DFT (r2SCAN) run on Ag5Pd2La4 (No. 10) finished: unscreened plasma energy of free electrons = 3.01 eV, least unscreened plasma energy over polarisations = 2.70 eV, lowest plasmon = 10.20 eV, plasmonic quality −ε1/ε2 at 633 nm = 0.46, sunlight absorbed by an opaque piece = 41 %, daylight through a 10 nm film = 40 %
DFT (r2SCAN) run on PtNiCo2N (No. 123) finished: unscreened plasma energy of free electrons = 3.29 eV, least unscreened plasma energy over polarisations = 3.23 eV, plasmonic quality −ε1/ε2 at 633 nm = 0.08, sunlight absorbed by an opaque piece = 43 %, daylight through a 10 nm film = 22 %, width of hyperbolic range = 0.00 eV